We ran r2SCAN meta-GGA on Ag2AuPS4 (space group Fmm2) and found that its density is 5.32 g/cm³.
We ran r2SCAN meta-GGA on RhGaSn (space group F-43m) and found that its plasma frequency is 7.53 eV, its rms Fermi velocity is 9.11 ×10⁵ m/s and its resistivity times mean free path is 8.11 ×10⁻¹⁶ Ω m².
When PbS3 (space group P21/m) is calculated with r2SCAN shifted to the HSE06 gap with spin–orbit coupling, the calculated onset above band gap is 0.11 eV, the onset of direct absorption at 10 per μm is 1.46 eV, the direct absorption at 589 nm is 29 per μm and the efficiency of an ideal solar cell 0.5 μm thick by direct absorption is 17.8 %.
We ran HSE06 hybrid DFT on Ca6N3IBr2 (space group P-3m1) and found that its calculated least direct gap is 3.55 eV, its calculated band gap with spin-orbit coupling is 3.15 eV and its calculated least direct gap with spin-orbit coupling is 3.31 eV.